| compound | symmetry | case | theory | strain energy per atom [meV per atom] | mean in-plane normal stress in the tension-positive convention [GPa] |
|---|---|---|---|---|---|
| cubic SrTiO3 | #221 | (001) in-plane biaxial strain of +2%, no out-of-plane cell relaxation | PET-OMAD-S (machine-learned potential) | 11.73 | 7.612 |